r2SCAN predicts that Sn<sub>4</sub>GeSi<sub>3</sub> (#156) (under 2 GPa) has a relative volume variation of -3.370 %.
HSE06 predicts that InS (#139) (under 1 GPa) has a relative volume variation of -1.460 %.
r2SCAN gives Sc<sub>2</sub>TiInO<sub>6</sub> (#146) (under 2 GPa) a relative volume variation of -1.047 %.
r2SCAN+D3(BJ) predicts that As<sub>2</sub>SSe<sub>2</sub> (#166) (under 2 GPa) has a relative volume variation of -4.359 %.
r2SCAN+rVV10 predicts that Mo<sub>3</sub>VSe<sub>3</sub>Te<sub>5</sub> (#156) (under 6 GPa) has a relative volume variation of -10.21 %.
r2SCAN+D3(BJ) gives HfSnTe₄ (P-3m1, no. 164) (pressure: 8 GPa) a relative volume variation of -16.63 %.
r2SCAN gives Ag6ZnGa (P-6m2) (at 9 GPa) a relative volume variation of -7.000 %.
r2SCAN predicts that Ti4TaC5 (I4/m) (at 15 GPa) has a relative volume variation of -4.769 %.
HSE06 gives BiF<sub>3</sub> (#194) (under 10 GPa) a relative volume variation of -6.575 %.
r2SCAN predicts that BaAg<sub>2</sub>As<sub>2</sub> (#139) (under 2 GPa) has a relative volume variation of -2.913 %.
r2SCAN predicts that Ta<sub>2</sub>TiSi<sub>2</sub>C<sub>5</sub> (#156) (under 5 GPa) has a relative volume variation of -2.329 %.
r2SCAN+rVV10 predicts that Ge3Bi2Te6 (R3m) (at 4 GPa) has a relative volume variation of -8.851 %.
r2SCAN gives HfWTi<sub>3</sub>C<sub>5</sub> (#160) (under 6 GPa) a relative volume variation of -2.033 %.
r2SCAN gives PdCo<sub>3</sub>GeSi<sub>3</sub> (#146) (under 20 GPa) a relative volume variation of -7.650 %.
r2SCAN predicts that ScNiBi<sub>2</sub> (#129) (under 2 GPa) has a relative volume variation of -2.543 %.
rVV10 predicts that C<sub>6</sub>F<sub>8</sub>O<sub>4</sub> (#2) (under 1.5 GPa) has a relative volume variation of -8.642 %.
r2SCAN predicts that TaW<sub>4</sub>Cr<sub>4</sub> (#139) (under 9 GPa) has a relative volume variation of -2.962 %.
r2SCAN gives Ba<sub>2</sub>In<sub>5</sub>Al<sub>3</sub> (#115) (under 1.5 GPa) a relative volume variation of -3.041 %.
HSE06+D3 gives Al<sub>6</sub>Se<sub>5</sub>S (#156) (under 1 GPa) a relative volume variation of -4.076 %.
HSE06+D3 predicts that XeF<sub>2</sub> (#139) (under 2 GPa) has a relative volume variation of -14.09 %.
r2SCAN gives Ru<sub>3</sub>CoNiAl<sub>5</sub> (#99) (under 12 GPa) a relative volume variation of -5.144 %.
r2SCAN+D3(BJ) predicts that TiPt<sub>2</sub>S<sub>2</sub>Se<sub>4</sub> (#156) (under 0.5 GPa) has a relative volume variation of -1.549 %.
r2SCAN gives Co3AgAl4 (P4/mmm) (at 3 GPa) a relative volume variation of -1.852 %.
r2SCAN gives Hf<sub>8</sub>Zn (#139) (under 3 GPa) a relative volume variation of -2.681 %.